Simulation summary

| Formula | Symmetry | Theory | Minimum nickel–phosphorus bond distance d<sub>min</sub> [Å] | Minimum gadolinium–phosphorus bond distance d<sub>min</sub> [Å] |
|---|---|---|---|---|
| Gd<sub>2</sub>Ni<sub>12</sub>P<sub>7</sub> | P-6 | r2SCAN meta-GGA | 2.13 | 2.87 |